Simulation summary

Crystal; Theory; Remark; Theoretical band-gap energy of the gate insulator [eV]
a-Ba0.7Sr0.3O/4H-SiC heterojunction; dielectric-dependent PBE0; a learned potential made the glass; 4.050